DFT results

The band of the scissor of SiH2 bonded to two Si (one mode per cell) at the reacting site after the step Si2H6(g) → Si2H5* + H* (at the two atoms of one dimer (bare Si and bare Si)) on otherwise H-covered Si(001)-2×1 (2.4 nm² cell) was studied in DFT (PBEsol) (remark: the product may have lower forms), where its harmonic wavenumber equals 864 cm-1.
The band of the bend of OH bonded to Si (mixed with the motion of the slab's own bonds; Si-O stretch of OH bonded to Si; the higher in wavenumber of 2 such; 3 modes per cell) at the reacting site before the step O-H* + Mo(NtBu)2(NMe2)2 → O-Mo(NtBu)2(NMe2)* + HNMe2 on hydroxylated α-cristobalite SiO2(101) (single silanols, 4.9 OH/nm²) (cell covering 1.6 square nanometres) was studied in DFT (PBEsol) (remark: such values missed their lab check in r2SCAN+rVV10), where its harmonic wavenumber (intensity-weighted mean) equals 983 cm-1.
C on Si's site next to C on Si's site in β-Si3N4 [P63/m] (charge +1, Cs symmetry, local vibrational mode: the 3rd highest of 5, in a phonon gap) was studied in DFT (r2SCAN) (remark: its lab check passed, but had no case like this), where its harmonic wavenumber equals 804 cm-1 and its harmonic wavenumber (¹³C in place of ¹²C at both of the defect's C) equals 799 cm-1.
Within DFT (PBEsol), the band of the bend of OH bonded to two Hf (the highest in wavenumber of 5 such; one mode per cell) at the reacting site before the step O-H* + O-HfCl3* → (O)2HfCl2* + HCl (earlier: HfCl4 binds at O-H and loses Cl as HCl) on hydroxylated monoclinic HfO2(-111), with 2.3 terminal OH and 2.3 bridging OH per nm² (1.3 nm² cell) (remark: such values missed their lab check in r2SCAN+rVV10) is found to have a harmonic wavenumber of 1151 cm-1.